First-principles data

compound  space group  case  theory  remark  result
low-density a-InGaZnO4 (ρ = 5.24 g/cm³)  -  Ga atom (bonded to 4 O; 2.47 Å from the defect) at interstitial H (charge +1; as a hydroxyl; nearest metals Ga at 2.5 Å, Ga at 2.6 Å, Zn at 2.6 Å, In at 2.7 Å and Ga at 2.9 Å)  LAK on r2SCAN geometries  such values missed their lab check; a learned potential made the glass  ⁷¹Ga QCC (C_Q) 12.5 MHz
the gas-phase dissociative ionization e⁻ + Sn(NEtMe)3 → Sn(NEtMe)2 + NEtMe⁺ (rearranged) + 2 e⁻  -  -  B2GP-PLYP-D3(BJ)//ωB97X-D3(BJ)  not checked against measurements  reaction threshold energy from thermochemistry at 0 K 5.91 eV
thermal atomic layer deposition of MoSi2 on the Si-terminated (10-11) surface of hexagonal MoSi2 using MoF5 followed by SiH4  -  doses: 10 Pa for 2 s then 100 Pa for 10 s, with 5 s purges  a mean-field microkinetic model on RPBE//rev-vdW-DF2 (worse than guessing on published processes)  this model missed its lab check; some by-products' volatility is assumed; saturation is unsure, as dense layers rebuild the surface; self-limited growth; the amount may depend on the film's assumed reach  net number of Mo atoms deposited per unit area per cycle at 400 °C 7.1 atoms/nm²; net number of Si atoms deposited per unit area per cycle at 400 °C 13 atoms/nm²
Mo(C6H6)2* → Mo(C6H6)* + C6H6* on Mo(110) precovered with 4.6 H atoms/nm²  -  1.75 nm² of surface per periodic cell  optB88-vdW//rev-vdW-DF2  the same calculation in rev-vdW-DF2 missed its lab check on clean surfaces' barriers; a lower path, on which other bonds change too, may exist; the path may rise further; only an estimate, as no saddle converged  intrinsic activation energy of the surface step, from the adsorbed reactant 1.14 eV
gas-phase reaction Ge(NEt2)4 → Ge(NEt2)3 + NEt2  -  -  r2SCAN-D4//PBE0-D3(BJ)  not checked against measurements  bond-breaking enthalpy at 298 K 259.6 kJ/mol
H-passivated Si(100)-2×1 with each dimer atom bonded to one H  -  reaction SiH4 → SiH3* + H* (opening one of the surface's Si-Si bonds), cell footprint 1.18 nm²  r2SCAN+rVV10  -  Si-Si separation at the saddle point (bond formed in the reaction) 3.02 Å; dTS(H–Si) of the bond formed in the reaction 1.66 Å; dTS(Si–H) of the bond cleaved in the reaction 1.57 Å; Si-Si distance at the transition state, for a bond that the reaction breaks 3.34 Å; lower bound on ν_imag of the transition state 303 cm-1; zero-point correction to the activation energy measured from the separated reactants -0.01 eV
C  Fd-3m  In on C's site  HSE06  not converged with the cell's size; not checked against measurements  free-to-bound emission linewidth at 300 K (electron capture in charge state 0) 0.34 eV
OH adsorbed on a free monolayer of WSe2  -  coverage 0.66 per nm², intact  ωB97M-V//r2SCAN+rVV10  not checked against measurements  adsorbate binding energy Eb (more negative = stronger binding) -0.27 eV
rearranged configuration of the OH-covered amorphous Al2O3 surface after exchange of 3.6 OH groups per nm² for Cl  -  reaction OH(surface) + 1/2 Cl2(g) → Cl(surface) + 1/2 O2(g) + 1/2 H2(g), simulation cell with a 1.11 nm² cross-section parallel to the surface  rev-vdW-DF2//r2SCAN+rVV10  not checked against measurements; a rebuilt layer, which a real surface needn't reach; one patch of a glass that a learned potential made  integral reaction energy at this coverage, averaged from zero coverage 1.51 eV
L12 ScIr3  Pm-3m  averaged over orientations, single crystal with fully diffuse surfaces  RPBE + a Boltzmann size-effect model  not checked against measurements; its bulk resistivity comes from a calculation that missed its lab check  square-wire resistivity at 295 K and 5 nm linewidth 36.3 μΩ·cm; square-wire resistivity at 295 K and 10 nm linewidth 29.5 μΩ·cm; square-wire resistivity at 295 K and 20 nm linewidth 26.1 μΩ·cm; square-wire resistivity at 295 K and 50 nm linewidth 24.2 μΩ·cm
non-crystalline In-Ga oxide of metal composition In:Ga = 1:2  -  In atom (neighbours O at 2.01, 2.03, 2.05, 2.27 and 2.31 Å; nearest metal Ga at 3.00 Å; 5.1 Å from the defect) at an O vacancy (charge +1; the missing O was bonded to 3 Ga; nearest metals Ga at 1.8 Å, Ga at 2.0 Å, Ga at 2.2 Å, In at 3.3 Å and Ga at 3.4 Å)  HSE06 on r2SCAN geometries  a learned potential made the glass; this form is never the stable one in HSE06  s-projected atomic spin population (PAW sphere) 0.002 electrons; α minus β p-electron population in the atom's PAW sphere 0.001 electrons; local d spin magnetization in the PAW sphere 0.001 electrons
the reaction RuI* → Ru* + I* on Ru/Si-terminated CsCl-type RuSi(110)  -  -  r2SCAN+rVV10//rev-vdW-DF2  the same calculation in rev-vdW-DF2 missed its lab check  intrinsic activation energy of the surface step, from the adsorbed reactant 0.52 eV
Sc-substituted wurtzite AlN (27.1% cation-site substitution)  -  stress-free, Al35Sc13N48 SQS supercell, one configuration  r2SCAN  -  longitudinal acoustic velocity along c (open circuit) 9.27 km s⁻¹
NEt3 adsorbed on bare Ru(0001)  -  molecularly adsorbed at 0.99 per nm²  r2SCAN+rVV10  this method missed its lab check  adsorbate binding energy Eb (more negative = stronger binding) -1.55 eV
gas-phase reaction Ta(nPr)F4 → TaHF4 + propene  -  -  ωB97M-V//PBE0-D3(BJ)  not checked against measurements; the saddle lies below the separated products  ΔH^‡(298 K), single step 124.5 kJ/mol; ΔG‡ (298 K, 1 bar), one step 128 kJ/mol; ΔG‡ (500 K, 1 bar), one step 130 kJ/mol; ΔG‡ (700 K, 1 bar), one step 132 kJ/mol
surface reaction CH2CHCH_ads → CHCHCH_ads + H_ads on HfN(100), Hf/N termination  -  -  RPBE//rev-vdW-DF2  not checked against measurements; the program warned about an electronic state  reaction energy with each species adsorbed separately 0.19 eV
diffusion of the Co self-interstitial along the Σ11 (113)[1-10] symmetric tilt grain boundary in fluorite CoSi2  -  -  PBEsol  not checked against measurements; a path might leave an antisite behind; may depend on the cell's width  activation energy for migration along [33-2] 2.82 eV; migration barrier along the easiest direction, referenced to bulk -0.40 eV; migration barrier in the easiest direction minus the bulk's, plus the segregation energy -0.27 eV
aqueous [TeO(C2O4)(OH)3]⁻  -  octahedral, singlet, ligand bound by 2 carboxyl O; ligand, in any protonation state: oxalate  ωB97M-V/SMD//B3LYP-D4 with 12 explicit outer waters  -  net IAO charge on the outer-sphere waters -0.10 e
iridium  Fm-3m, no. 225  Ca_{Ir} defect  PBEsol + defect scattering theory  spin-orbit coupling would change it  residual resistivity per atomic percent in the dilute limit 3.88 μΩ cm per at.%
fluorosilicate glass (SiOF) with 7% F (modelled as Si36F8O68)  -  reaction Si-O + NH3 → Si-NH2 + H-O of one molecule with one Si-O bond, at one 1.62 Å bond picked as typical, with the attacked Si bonded to 4 O, and the leaving O to 2 Si at an angle of 141° to the bond  rev-vdW-DF2 on r2SCAN+rVV10 geometries  the same calculation in r2SCAN+rVV10 missed its lab check on reaction energies; the glass is a bond-switching model  ΔE_rxn (vs. free molecule + empty glass, negative = favourable) 0.81 eV
Ru(EtCp)2 adsorbed on amorphous Si2N2O with 1.7 NH2, 3.4 OH and 3.4 NH per nm²  -  coverage 0.85 per nm², intact  ωB97M-V//r2SCAN+rVV10  not checked against measurements; one small patch, and a learned potential made the glass; the surface is metastable, as it has a lower form  adsorbate binding energy Eb (more negative = stronger binding) -0.98 eV
isolated neutral Sc–In atom pair  -  lowest electronic state found, relative to the separated-atom limit  scalar-relativistic MP2  not checked against measurements  interaction potential at an internuclear distance of 0.3 Å 6937.0 eV; interaction potential at an internuclear distance of 0.35 Å 4672.2 eV; interaction potential at an internuclear distance of 0.4 Å 3277.2 eV; interaction potential at an internuclear distance of 0.45 Å 2373.5 eV; interaction potential at an internuclear distance of 0.5 Å 1768.8 eV; interaction potential at an internuclear distance of 0.6 Å 1016.8 eV
aluminum–titanium co-doped tetragonal HfO2 (P42/nmc), on 12.5% and 6.25% of cation sites respectively, with 3.12% of O sites vacant as compensation  -  stress-free, Hf26Al4Ti2O62 SQS supercell, one configuration  r2SCAN+rVV10  this method missed its lab check; the tetragonal cell is distorted, and is tetragonal only on average  one third of the trace of the static dielectric tensor at fixed strain 25.9; smallest eigenvalue of the static εr tensor at zero strain change 18.9; second-largest principal static permittivity at constant strain 28.2; largest principal static relative permittivity ε^S 30.7
monoclinic hafnium oxide  -  C_{O}-In_{Hf} pair, charge +3, at a 3-fold site of O, C1 symmetry, local vibrational mode: the highest of 3  PBEsol at r2SCAN's lattice  its lab check passed, but had no case like this; the structure may be metastable in r2SCAN  harmonic frequency ω 1017 cm-1